LDA predicts that SnNi4Zr (#216) has a formation energy of -0.40 eV/atom. SG4 predicts that PtRuMoTi (#40) has a calculated bandgap of 0.00 eV. r2SCAN+rVV10+SOC gives ZrSnPt3Se10 (P3m1) (at 6 GPa) an average volume per atom of 20.5 Å3/atom. HSE06 gives Ba3MoO6 (C2/m) (remark: without LO-TO splitting) a highest Γ-point phonon frequency of 781 cm-1. r2SCAN+D3(BJ) predicts that SnAgBaNaS4 (#82) (under 2 GPa) has an average volume per atom of 24.2 Å3/atom. r²SCAN predicts that CaMn2P2 (P21/m) (remark: doubtful) has a lowest q = 0 optical phonon frequency ν_opt (minus sign if imaginary) of 112.3 cm-1. GGA-PBEsol gives NiPt3Zr4Ge4 (#160) a lowest q = 0 optical phonon frequency ν_opt (minus sign if imaginary) of 55.51 cm-1, a directionally averaged lattice thermal conductivity κL at room temperature of 9.367 W m-1 K-1, a lattice contribution to the thermal conductivity normal to the c axis at room temperature of 10.59 W m-1 K-1 and a κl,avg (300 K, no isotope scattering) of 9.591 W m-1 K-1. HSE06+BSE gives Sc2SbAsO6 (#160) ((10-10) in-plane biaxial strain of -0.8%) a ground-state direct-exciton binding energy of 0.583 eV, a first bright exciton energy EX of 4.779 eV and an index of refraction n at a wavelength of 589 nm accounting for electron-hole attraction of 2.198. MACE-MPA-0 (machine-learned potential) predicts that SrAl2Si2O8 (P-3) (remark: without LO-TO splitting) has a highest Γ-point phonon frequency of 1141 cm-1. LDA gives GaIn3P2As2 (#38) (remark: doubtful: it includes the strain energy of another functional's geometry) a formation energy of -0.22 eV/atom. GGA-PBEsol predicts that MgCaSe2 (#166) has a Debye temperature derived from elastic moduli of 347.2 K. BEEF-vdW predicts that MgAu2Al (P4/mmm) has a formation energy of -0.42 eV/atom. HSE06 predicts that Rb3BAs2 (C2/c) (+1.8% shear strain between [001] and [010]) has a calculated bandgap of 2.03 eV. r²SCAN predicts that GaAl3PAsSb2 (#38) has a calculated bandgap of 0.64 eV. GGA-PBEsol gives NbTa5N6 (#44) a lowest q = 0 optical phonon frequency ν_opt (minus sign if imaginary) of 150.1 cm-1, a λe-ph of 0.117 and an electronic MFP λe (T = 300 K) of 31.86 nm. GGA-PBEsol predicts that Au2Al (P21/m) has a DOS within ~0.2 eV of EF of 0.219 states/eV per atom. r2SCAN+D3(BJ) gives TiTeSe2S2 (#2) ((100) in-plane biaxial strain of +2.4%) a distance from S to its farthest first-shell neighbor of 2.650 Å and an εzz (z normal to the (100) plane) of -0.909 %. r²SCAN predicts that NbS (#221) (remark: without LO-TO splitting) has a highest Γ-point phonon frequency of 374 cm-1. r²SCAN gives InAgCoSe3 (#8) (remark: not the ground state) an average volume per atom of 25.7 Å3/atom. r2SCAN+rVV10 gives Ga2Se2Te (#166) ((0001) in-plane biaxial strain of -0.5%) a DOS within ~0.2 eV of EF of 0.250 states/eV per atom, a total energy per atom referenced to zero strain of 0.508 meV/atom and a ⟨σ∥⟩ (tension positive) of -0.740 GPa. HSE06 gives SrP4 (#14) a formation energy of -0.54 eV/atom. GGA-PBEsol gives AlGa2InAs4 (#25) ((001) in-plane biaxial strain of +0.8%) (remark: without LO-TO splitting) a highest Γ-point phonon frequency of 359 cm-1. PBEsol+SOC predicts that TiV3C2 (P3m1) (on the lattice of TiTa3C2) has a DOS within ~0.2 eV of EF of 1.051 states/eV per atom, a largest local spin magnetic moment μ_spin of 0.423 Bohr magnetons and a maximum absolute local orbital moment of 0.008 Bohr magnetons. PET-OMAD-S (machine-learned potential) predicts that MgSr2BN3 (#123) has a lowest q = 0 optical phonon frequency ν_opt (minus sign if imaginary) of -166.7 cm-1.